Simulation summary

Crystal	Symmetry	Case	Theory	Density of states N(E) averaged over approximately EF ± 0.2 eV [states/eV per atom]	Strain energy Es [meV/atom]	Average in-plane stress (tensile positive) [GPa]
TaTiRu2Co2	Imm2	(010) biaxial strain, ε = -3%	DFT-r2SCAN	1.141	32.80	-13.05